Calculations on InLaSe3 in P2_1/m with PET-OMAD-S (machine-learned potential) yield a volume of 29 Å3/atom. With optPBE-vdW, we obtain for TiSn3S5Se3 in P3m1 a volume of 25 Å3/atom. With GGA-PBEsol, we obtain for Ru3Sc2Sn in P-3m1 a volume of 16 Å3/atom. Calculations on Ga4NP3 in Pmm2 with LDA yield a volume of 17 Å3/atom. With GGA-PBEsol, we obtain for LiMg3Sc4Pt4 in P-1 a volume of 18 Å3/atom. Calculations on Pt3Rh in Pm-3m with MACE-MPA-0 (machine-learned potential) yield a volume of 15 Å3/atom. Calculations on Zr3TiBi2As2 in P3m1 with r²SCAN+SOC yield a volume of 22 Å3/atom. With PET-OMat-S (machine-learned potential), we obtain for Al2B6N5P3 in P3m1 a volume of 9 Å3/atom.